- NpB2C (R-3m): PBEsol+SOC (remark: doubtful) net magnetic moment μ 0.5 Bohr magnetons per atom